{"compound": "Ca4NiO6", "space_group": "R-3c", "method": "r2SCAN+U", "distance between the nearest nickel and oxygen atoms [Å]": 1.91, "distance between the nearest calcium and oxygen atoms [Å]": 2.28}
{"compound": "CsMoH2Br8", "space_group": "P-1", "method": "r2SCAN+U+rVV10", "distance between the nearest hydrogen and bromine atoms [Å]": 1.46, "distance between the nearest molybdenum and bromine atoms [Å]": 2.48, "distance between the nearest cesium and bromine atoms [Å]": 3.74}
{"compound": "Rb2Os3O5Cl7", "space_group": "C2/c", "method": "r2SCAN meta-GGA", "distance between the nearest osmium and oxygen atoms [Å]": 1.84, "distance between the nearest osmium and chlorine atoms [Å]": 2.37, "distance between the nearest rubidium and chlorine atoms [Å]": 3.15}
{"compound": "CePuCl5", "space_group": "P2_1/m", "method": "r2SCAN+rVV10", "distance between the nearest cerium and chlorine atoms [Å]": 2.82, "distance between the nearest plutonium and chlorine atoms [Å]": 2.86}
{"compound": "Ba2CoF6", "space_group": "I4/mmm", "method": "r2SCAN+U", "distance between the nearest cobalt and fluorine atoms [Å]": 1.96, "distance between the nearest barium and fluorine atoms [Å]": 2.60}
{"compound": "Zn2GeSiN4", "space_group": "I-4", "method": "r2SCAN meta-GGA", "distance between the nearest silicon and nitrogen atoms [Å]": 1.75, "distance between the nearest germanium and nitrogen atoms [Å]": 1.86, "distance between the nearest zinc and nitrogen atoms [Å]": 2.03}
{"compound": "calcium metaniobate (CaNb2O6)", "space_group": "C2/m", "method": "r2SCAN meta-GGA", "distance between the nearest niobium and oxygen atoms [Å]": 1.81, "distance between the nearest calcium and oxygen atoms [Å]": 2.33}
{"compound": "Ti8ON4", "space_group": "P-4m2", "method": "r2SCAN meta-GGA", "distance between the nearest titanium and nitrogen atoms [Å]": 2.00, "distance between the nearest titanium and oxygen atoms [Å]": 2.10}